Computed values

When the BCl3···(CH3)3CNH2 precursor complex on the gas-phase protolysis pathway to BCl2NHC(CH3)3 + HCl (S = 0) is calculated with ωB97X-D3(BJ), the H-Cl distance (bond that the reaction forms) is 2.57 Å and the H-Cl Mayer bond order (bond that the reaction forms) is 0.00. When the WOCl3F···HF precursor complex on the gas-phase protolysis pathway to WOCl2F2 + HCl (S = 0) is calculated with ωB97X-D3(BJ), the H-Cl distance (bond that the reaction forms) is 2.50 Å and the H-Cl Mayer bond order (bond that the reaction forms) is 0.03. When the reactant complex of the gas-phase protolysis NiCl2 + (CH3)3CNH2 → Ni((CH3)3CNH)Cl + HCl (triplet) is calculated with ωB97X-D3(BJ), the H-Cl distance (bond that the reaction forms) is 2.88 Å and the H-Cl Mayer bond order (bond that the reaction forms) is 0.03. When the reactant complex (RC) for RhCl(PF3)2 + CH3CH(CH3)OH → Rh(CH3CH(CH3)O)(PF3)2 + HCl (protolysis, gas phase) (S = 0) is calculated with ωB97X-D3(BJ), the H-Cl distance (bond that the reaction forms) is 2.38 Å and the H-Cl Mayer bond order (bond that the reaction forms) is 0.07.